First-principles data

| Compound | Symmetry | Functional | Remark | Result | measured |
|---|---|---|---|---|---|
| NbCrCl<sub>2</sub>F<sub>4</sub> | C2/c | r²SCAN+U | - | largest atom-resolved magnetic moment 3.01 Bohr magnetons; magnetic polarization J 0.06 T; energy by which FM order is favored over the best competing order -5 meV per magnetic atom | - |
| FeHg<sub>3</sub>F<sub>6</sub> | R32 | r²SCAN+U | - | largest atom-resolved magnetic moment 4.00 Bohr magnetons; magnetic polarization J 0.00 T; energy by which FM order is favored over the best competing order -3 meV per magnetic atom | - |
| FeSCl | Pca2<sub>1</sub> | r²SCAN+rVV10 | - | largest atom-resolved magnetic moment 3.48 Bohr magnetons; magnetic polarization J 0.00 T; energy by which FM order is favored over the best competing order -365 meV per magnetic atom | - |
| Ta3NbCoOs3 | R-3m | r²SCAN | - | largest atom-resolved magnetic moment 1.79 Bohr magnetons; magnetic polarization J 0.00 T; modulus of the electron spin polarization P(E<sub>F</sub>) 0.0 %; energy by which FM order is favored over the best competing order -9 meV per magnetic atom | - |
| V<sub>2</sub>NiO<sub>6</sub> | P-3 | r²SCAN | - | largest atom-resolved magnetic moment 1.62 Bohr magnetons; magnetic polarization J 0.00 T; energy by which FM order is favored over the best competing order -1 meV per magnetic atom | - |
| Eu<sub>2</sub>GeO<sub>4</sub> | I4/mmm | r²SCAN+rVV10 | the magnetic order is undecided | largest atom-resolved magnetic moment 6.68 Bohr magnetons; magnetic polarization J 1.83 T; modulus of the electron spin polarization P(E<sub>F</sub>) 88 %; energy by which FM order is favored over the best competing order 3 meV per magnetic atom | - |
| NiLiF<sub>4</sub> | I4<sub>1</sub>md | r²SCAN+U | - | largest atom-resolved magnetic moment 0.98 Bohr magnetons; magnetic polarization J 0.19 T; energy by which FM order is favored over the best competing order 4.4 meV per magnetic atom | - |
| CoKO<sub>2</sub> | Pna2<sub>1</sub> | r²SCAN+U | - | largest atom-resolved magnetic moment 2.71 Bohr magnetons; magnetic polarization J 0.00 T; energy by which FM order is favored over the best competing order -244 meV per magnetic atom | - |
| NiFeTi<sub>2</sub> | P4/mmm | r²SCAN | - | largest atom-resolved magnetic moment 1.63 Bohr magnetons; magnetic polarization J 0.10 T; modulus of the electron spin polarization P(E<sub>F</sub>) 10 %; energy by which FM order is favored over the best competing order 4 meV per magnetic atom | - |
| FeBa<sub>2</sub>P<sub>2</sub> | Ibam | r²SCAN | the magnetic order is undecided | largest atom-resolved magnetic moment 3.13 Bohr magnetons; magnetic polarization J 0.00 T; modulus of the electron spin polarization P(E<sub>F</sub>) 0.0 %; energy by which FM order is favored over the best competing order -2 meV per magnetic atom | - |
| RuCrSr<sub>2</sub>O<sub>6</sub> | R-3 | r²SCAN | - | largest atom-resolved magnetic moment 2.39 Bohr magnetons; magnetic polarization J 0.59 T | - |
| Cr<sub>2</sub>O<sub>3</sub> | P2<sub>1</sub>/c | r²SCAN+U | - | largest atom-resolved magnetic moment 2.39 Bohr magnetons; magnetic polarization J 0.00 T; energy by which FM order is favored over the best competing order -28 meV per magnetic atom | Cr2O3 (corundum, R-3c): ordered moment 2.76 μB (for Cr, extrapolated to 0 K) |
| CoNi<sub>6</sub>O<sub>8</sub> | Immm | r²SCAN | - | largest atom-resolved magnetic moment 2.52 Bohr magnetons; magnetic polarization J 0.08 T; energy by which FM order is favored over the best competing order -160 meV per magnetic atom | - |
| LaMnSiF | P4/nmm | r²SCAN | - | largest atom-resolved magnetic moment 3.62 Bohr magnetons; magnetic polarization J 0.00 T; modulus of the electron spin polarization P(E<sub>F</sub>) 0.0 %; energy by which FM order is favored over the best competing order -268 meV per magnetic atom | - |
| VF<sub>4</sub> | Ima2 | r²SCAN+U | - | largest atom-resolved magnetic moment 0.76 Bohr magnetons; magnetic polarization J 0.00 T; energy by which FM order is favored over the best competing order -2 meV per magnetic atom | - |
| TaMn<sub>4</sub>S<sub>8</sub> | P3m1 | r²SCAN | - | largest atom-resolved magnetic moment 3.84 Bohr magnetons; magnetic polarization J 0.00 T; modulus of the electron spin polarization P(E<sub>F</sub>) 0.0 % | - |